Computed values

SiH2(NMe2)2 adsorbed on α-quartz SiO2(0001) with 9.7 geminal silanols per nm², molecular adsorption, coverage 0.70 nm⁻² by ωB97M-V//r2SCAN+rVV10 (remark: the same calculation in r2SCAN+rVV10 missed its lab check) -> E_slab+ads − E_slab − E_ads,free -0.60 eV